Calculations on gaseous CoCl2(NH3) (name: amminedichlorocobalt) with G0W0@ωB97X-D3(BJ)//ωB97X-D3(BJ) (remark: not checked against measurements) yield a binding energy of occupied level 13 (counted from the highest, with levels of like energy grouped) of 13.1 eV, a binding energy of occupied level 14 (counted from the highest, with levels of like energy grouped) of 14.2 eV, a binding energy of occupied level 15 (counted from the highest, with levels of like energy grouped) of 14.2 eV, a binding energy of occupied level 16 (counted from the highest, with levels of like energy grouped) of 14.6 eV, a binding energy of occupied level 17 (counted from the highest, with levels of like energy grouped) of 14.7 eV and a binding energy of occupied level 18 (counted from the highest, with levels of like energy grouped) of 15.5 eV.

Calculations on AlH(CH$_3$)$_2$(ads) → Al(CH$_3$)$_2$(ads) + H(ads) on Al-terminated RuAl(100) at an EtCp precoverage of 2.5 nm⁻² (supercell area of 1.61 nm²) with RPBE//rev-vdW-DF2 (remark: the layer rearranges into a higher form than its reference, and a lower one may exist; the search may have missed a lower arrangement of the layer; the reactant is unbound in this method, so this means little) yield an activation barrier from the adsorbed reactant of 1.59 eV.

With DFT-r2SCAN, we obtain for an O atom (bonded to 1 Ga and 2 Zn; 3.27 Å from the defect) at interstitial H (charge -1; as a hydroxyl; nearest metals Ga at 2.4 Å, Zn at 2.5 Å, Zn at 2.5 Å, Ga at 2.8 Å and Ga at 3.0 Å) in amorphous ternary oxide containing gallium and zinc in a mole ratio of 1 to 1 (remark: such values missed their lab check; a learned potential made the glass; metals trap two of the electrons; the sign means little, as η is near 1) a quadrupole coupling C_Q of ¹⁷O of -4.16 MHz and a field-gradient asymmetry η of 0.92.

Calculations on a Ga atom (bonded to 4 O; 3.28 Å from the defect) at an O vacancy holding two H (charge 0; as two H on metals; the missing O was bonded to 2 Ga and 1 Zn; nearest metals Ga at 1.7 Å, Ga at 1.9 Å, Zn at 2.0 Å, Zn at 3.0 Å and Ga at 3.1 Å) in amorphous Ga-Zn oxide (Ga:Zn = 2:1) with DFT-r2SCAN (remark: such values missed their lab check; a learned potential made the glass) yield a quadrupole coupling C_Q of ⁷¹Ga of -16.5 MHz and a field-gradient asymmetry η of 0.66.

Calculations on a short-circuited Pt(111)/wurtzite Al$_{0.67}$Sc$_{0.33}$N(0001)/Pt(111) capacitor (8 cation planes, zigzag-chain ordering, coherently strained fcc Pt, abrupt single-domain, Ti-substituted first electrode plane at the top interface, P toward the top interface) with LDA on r2SCAN+rVV10 geometries (remark: not checked against measurements; an electrode reconstructed) yield an out-of-plane electric field in the film (negative if it opposes the polarization) of -4.7 MV/cm.

With DFT-r2SCAN, we obtain for a suspended (010)-oriented film, 1.24 nm in thickness, of Si2 Ti1 in Fddd (a < b < c, 18 atomic layers thick, both surfaces Si-terminated and cut 0.72 Å above the next Ti layer, ordered F adlayer of 4.9 atoms/nm² on the top surface, transport along [100] at 300 K) (remark: not checked against measurements) a ballistic conductance per width (Fermi level shifted by -0.2 eV) of 8.12 G₀/nm, a ballistic conductance per width (Fermi level shifted by -0.1 eV) of 7.89 G₀/nm, a ballistic conductance per width (Fermi level shifted by +0.1 eV) of 6.17 G₀/nm and a ballistic conductance per width (Fermi level shifted by +0.2 eV) of 5.64 G₀/nm.

With HSE06 on r2SCAN geometries, we obtain for an O atom (bonded to 3 In and 1 Ga at 1.85 to 2.38 Å) in amorphous ternary oxide containing indium and gallium in a mole ratio of 2 to 1 (quenched, defect-free, sample ID 7) (remark: such values missed their lab check; a learned potential made the glass) a quadrupole coupling C_Q of ¹⁷O of 3.28 MHz.

With transition-state theory on r2SCAN+rVV10, we obtain for the reaction P(SiH3)3(g) → P(SiH3)2* + SiH3* (dissociative adsorption; P(SiH3)2 goes to the Ge adatom and SiH3 to the Ge rest atom) at an adatom and the nearest rest atom (bare Ge and bare Ge) on bare Ge(111)-(2×2) surface with adatoms (1.66 nm² supercell) (remark: this method missed its lab check on barriers) a log10 of the rate constant of crossing the barrier in s⁻¹ (from the adsorbed state, 300 °C) of 9.6, a log10 of the rate constant of crossing the barrier in s⁻¹ (from the adsorbed state, 400 °C) of 10.0 and a log10 of the rate constant of crossing the barrier in s⁻¹ (from the adsorbed state, 500 °C) of 10.2.

Calculations on an Ge atom inserted into amorphous SiBCN containing 8% H (charge state q = +2, electron chemical potential at midgap, average over the cells' most stable sites) with DD-PBE0 on r2SCAN geometries (remark: not checked against measurements; the glass is a bond-switching model; the guest binds to a flaw of the glass in some cells; the glass settled further in some cells) yield a solution energy (against a free Ge atom) of -3.05 eV.

Calculations on a shorted capacitor of polar (Pca21) ZrO2 (001) between W(110) electrodes (8 cation planes thick, bcc W strained to fit the film, abrupt single-domain model, polarization counted from cubic fluorite, with 1/2 F added for each outermost cation at its top interface) with LDA on r2SCAN+rVV10 geometries (remark: not checked against measurements) yield a difference between the polarities in the two interfaces' mean electron barrier (polarized up minus down) of 0.07 eV and an energy difference between the polarities (polarized up minus down) of -0.08 J/m².

With r2SCAN+rVV10, we obtain for tetragonal Hf$_{0.5}$Zr$_{0.5}$O$_2$ (P42/nmc) doped with nitrogen on 3.12% of the anion sites, charge-balanced by oxygen vacancies on 1.56% of the O sites (coherent with the (001) plane of the polar phase at 0% biaxial strain, in its own most stable orientation, one SQS supercell (Hf$_{16}$Zr$_{16}$O$_{61}$N$_2$)) a mean bond length of O of 2.138 Å.

With rev-vdW-DF2, we obtain for the reaction Co(acac)2* → Co(acac)* + acac* on Si-terminated CoSi2(111) precovered with 8.1 H per nm² (1.49 nm² cell, acac: acetylacetonate) (remark: the layer has a lower arrangement that the search missed; DFT didn't follow the whole path) a Co-O distance in the transition state (breaking bond) of 2.31 Å, a magnitude of the transition state's imaginary frequency (rigid slab) of 116 cm-1, a net Bader charge on the adsorbate in the transition state of -2.22 e and a zero-point correction to the forward barrier of -0.06 eV.

With HSE06 on r2SCAN geometries, we obtain for a Ga atom (bonded to 4 O at 1.78 to 1.93 Å) in amorphous ternary oxide containing indium and gallium in a mole ratio of 3 to 1 (quenched, defect-free, sample ID 6) (remark: such values missed their lab check; a learned potential made the glass; the sign means little, as η is near 1) a quadrupole coupling C_Q of ⁷¹Ga of 21.5 MHz.

Calculations on substitutional C on the O site in periclase (MgO) (total magnetic moment 2 μB for q = 0 and 1 μB for q = -1) with DD-r2SCAN yield a mass-weighted displacement ΔQ between the charge states (0/-1) of 1.41 amu^½ Å and a largest displacement of an atom between the charge states (0/-1) of 0.10 Å.

With PBE0-D3(BJ)/SMD//B3LYP-D4 with 12 explicit outer waters, we obtain for [Rh(H$_2$O)$_6$]³⁺(aq) + C$_6$H$_5$N$_3$(aq) ⇌ [Rh(C$_6$H$_5$N$_3$)(H$_2$O)$_5$]³⁺(aq) + H$_2$O (ligand, in any protonation state: benzotriazole) (remark: the same calculation in ωB97M-V/SMD missed its lab check; the method's mean absolute error on like measurements is 3.3 log units) a log10 of the binding constant at 25 °C of 8.1.

With PBE0-D3(BJ)//ωB97X-D3(BJ), we obtain for the gas-phase silylation Rh(MeCp)(chd) + SiH4 → Rh(SiH3)(chd) + MeCpH (MeCpH: 1-methylcyclopentadiene, chd: 1,3-cyclohexadiene) (remark: not checked against measurements) a reaction enthalpy at 298 K of 190.0 kJ/mol.